DFT results

According to DFT (PBEsol), ZnRh2Ge (P4/mmm) has a formation energy of -0.5 eV/atom.

At the RPA@r²SCAN level, PdCa2H4 (I4/mmm) shows a formation energy of -0.6 eV/atom.

At the r²SCAN+SOC level, VTa2MoC2 (Pm) shows a formation energy of -0.5 eV/atom.

At the hybrid DFT (HSE06) level, AlSc2Y2N5 (Immm) shows a formation energy of -1.6 eV/atom.